Simulation summary

FeIr3Al4 (space group No. 123) was studied in r²SCAN, where its Fe 3d projected DOS at the Fermi level (states/eV per Fe atom) equals 0.77, its Ir 5d projected DOS at the Fermi level (states/eV per Ir atom) equals 0.13 and its Al 3p projected DOS at the Fermi level (states/eV per Al atom) equals 0.075. HfMn6GaSn5 (space group No. 187) was studied in r²SCAN, where its Hf 5d projected DOS at the Fermi level (states/eV per Hf atom) equals 0.60, its Mn 3d projected DOS at the Fermi level (states/eV per Mn atom) equals 0.79, its Ga 4s projected DOS at the Fermi level (states/eV per Ga atom) equals 0.029, its Ga 4p projected DOS at the Fermi level (states/eV per Ga atom) equals 0.21, its Sn 5s projected DOS at the Fermi level (states/eV per Sn atom) equals 0.029 and its Sn 5p projected DOS at the Fermi level (states/eV per Sn atom) equals 0.26. Within r²SCAN, Ti4ZnGe7 (space group No. 119) is found to have a Ti 3d projected DOS at the Fermi level (states/eV per Ti atom) of 0.83, a Zn 3d projected DOS at the Fermi level (states/eV per Zn atom) of 0.018, a Ge 4s projected DOS at the Fermi level (states/eV per Ge atom) of 0.010 and a Ge 4p projected DOS at the Fermi level (states/eV per Ge atom) of 0.11. Ag2AuIn (space group F-43m) was studied in r²SCAN, where its Ag 4d projected DOS at the Fermi level (states/eV per Ag atom) equals 0.047, its Au 5d projected DOS at the Fermi level (states/eV per Au atom) equals 0.078, its In 5s projected DOS at the Fermi level (states/eV per In atom) equals 0.12 and its In 5p projected DOS at the Fermi level (states/eV per In atom) equals 0.46. Within r2SCAN+rVV10, La8Ir3AuTe4 (space group R-3m) is found to have a La 5d projected DOS at the Fermi level (states/eV per La atom) of 0.91, a La 4f projected DOS at the Fermi level (states/eV per La atom) of 0.095, an Ir 5d projected DOS at the Fermi level (states/eV per Ir atom) of 0.11, an Au 5d projected DOS at the Fermi level (states/eV per Au atom) of 0.026, a Te 5s projected DOS at the Fermi level (states/eV per Te atom) of 0.013 and a Te 5p projected DOS at the Fermi level (states/eV per Te atom) of 0.23. V2GaGe2 (space group No. 64) was studied in r²SCAN, where its V 3d projected DOS at the Fermi level (states/eV per V atom) equals 1.03, its Ga 4s projected DOS at the Fermi level (states/eV per Ga atom) equals 0.031, its Ga 4p projected DOS at the Fermi level (states/eV per Ga atom) equals 0.087, its Ge 4s projected DOS at the Fermi level (states/eV per Ge atom) equals 0.024 and its Ge 4p projected DOS at the Fermi level (states/eV per Ge atom) equals 0.17. Within r²SCAN, Zr3Ni3Zn (space group No. 63) is found to have a Zr 4d projected DOS at the Fermi level (states/eV per Zr atom) of 1.19, a Ni 3d projected DOS at the Fermi level (states/eV per Ni atom) of 0.60 and a Zn 3d projected DOS at the Fermi level (states/eV per Zn atom) of 0.015. Ni4IrCu (space group No. 12) was studied in r²SCAN, where its Ni 3d projected DOS at the Fermi level (states/eV per Ni atom) equals 1.19, its Ir 5d projected DOS at the Fermi level (states/eV per Ir atom) equals 0.85 and its Cu 3d projected DOS at the Fermi level (states/eV per Cu atom) equals 0.30. Within r²SCAN, CoNi3Ge2 (space group No. 2) is found to have a Co 3d projected DOS at the Fermi level (states/eV per Co atom) of 0.70, a Ni 3d projected DOS at the Fermi level (states/eV per Ni atom) of 0.35, a Ge 4s projected DOS at the Fermi level (states/eV per Ge atom) of 0.041 and a Ge 4p projected DOS at the Fermi level (states/eV per Ge atom) of 0.15. Within r²SCAN, Mg2Pt5Si3 (space group No. 36) is found to have a Pt 5d projected DOS at the Fermi level (states/eV per Pt atom) of 0.18 and a Si 3p projected DOS at the Fermi level (states/eV per Si atom) of 0.31. Zr2TiAs2 (space group No. 127) was studied in r²SCAN, where its Zr 4d projected DOS at the Fermi level (states/eV per Zr atom) equals 0.34, its Ti 3d projected DOS at the Fermi level (states/eV per Ti atom) equals 0.88, its As 4s projected DOS at the Fermi level (states/eV per As atom) equals 0.008 and its As 4p projected DOS at the Fermi level (states/eV per As atom) equals 0.066. Within r²SCAN, Mg6Rh5Pd (space group No. 65) is found to have a Rh 4d projected DOS at the Fermi level (states/eV per Rh atom) of 0.65 and a Pd 4d projected DOS at the Fermi level (states/eV per Pd atom) of 0.23.